DFT results

* amorphous InGaZnO4 (cooled at 3 K/ps), O atom (bonded to 4 In and 1 Zn at 2.14 to 2.42 Å), defect-free, quenched sample 4: HSE06 on r2SCAN geometries (remark: such values missed their lab check; a learned potential made the glass) ¹⁷O quadrupolar coupling constant C_Q -2.43 MHz